At the DFT-PBEsol level, La2Zn2Sn in Immm (remark: without LO-TO splitting) shows a highest zone-center phonon frequency of 190 cm-1.

According to DFT-PBEsol, rhombohedral zinc aluminum indium oxide (Zn<sub>2</sub>Al<sub>3</sub>InO<sub>8</sub>) in #166 (remark: without LO-TO splitting) has a highest zone-center phonon frequency of 690 cm-1.

At the vdW-DF2 level, trigonal Mg<sub>3</sub>Cd<sub>3</sub>Se<sub>5</sub>Te in #156 (remark: without LO-TO splitting) shows a highest zone-center phonon frequency of 293 cm-1.

According to rVV10, trigonal hafnium titanium sulfide (HfTi<sub>2</sub>S<sub>6</sub>) in #162 (at the lattice parameters of HfNb<sub>2</sub>S<sub>6</sub>) (remark: without LO-TO splitting) has a highest zone-center phonon frequency of 336 cm-1.

According to rVV10, trigonal Zr<sub>3</sub>S<sub>2</sub>Se<sub>4</sub> in #164 (+2% equibiaxial strain in (0001)) (remark: without LO-TO splitting) has a highest zone-center phonon frequency of 290 cm-1.

According to DFT-PBEsol, tetragonal lanthanum zinc phosphide (LaZn<sub>2</sub>P<sub>2</sub>) in #139 (remark: without LO-TO splitting) has a highest zone-center phonon frequency of 270 cm-1.

According to SevenNet-l3i5 (machine-learned potential), rhombohedral iron zinc tin oxide (FeZnSn<sub>2</sub>O<sub>6</sub>) in #146 (remark: without LO-TO splitting) has a highest zone-center phonon frequency of 555 cm-1.

At the DFT-r2SCAN level, tetragonal intermetallic VNi<sub>6</sub>Bi in #123 ((001) in-plane biaxial strain of -3%, no out-of-plane cell relaxation) (remark: without LO-TO splitting) shows a highest zone-center phonon frequency of 316 cm-1.

According to rVV10, monoclinic Ga<sub>2</sub>Te<sub>2</sub>BrI in #8 (remark: without LO-TO splitting) has a highest zone-center phonon frequency of 255 cm-1.

At the GAM level, cubic titanium magnesium carbide (Ti<sub>3</sub>MgC) in #221 (remark: without LO-TO splitting) shows a highest zone-center phonon frequency of 583 cm-1.

At the GFN1-xTB (tight binding) level, InGaPAs in P3m1 (remark: without LO-TO splitting) shows a highest zone-center phonon frequency of 378 cm-1.

At the PET-OMat-S (machine-learned potential) level, cubic intermetallic MgHfPd<sub>2</sub> in #225 (+3% equibiaxial strain in (111)) (remark: without LO-TO splitting) shows a highest zone-center phonon frequency of 273 cm-1.

According to DFT-PBEsol, MoSiN2 in P3m1 (remark: without LO-TO splitting) has a highest zone-center phonon frequency of 985 cm-1.

At the HISS level, B2 CoFe (+1.2% equibiaxial strain in (110)) (remark: without LO-TO splitting) shows a highest zone-center phonon frequency of 287 cm-1.

At the rVV10 level, Bi3GaSe6 in R3m (remark: without LO-TO splitting) shows a highest zone-center phonon frequency of 186 cm-1.

At the PET-MAD-S 1.6 (machine-learned potential) level, tetragonal indium gallium aluminum antimonide (InGa<sub>2</sub>AlSb<sub>4</sub>) in #82 (+3% strain applied along the [110] axis) (remark: without LO-TO splitting) shows a highest zone-center phonon frequency of 296 cm-1.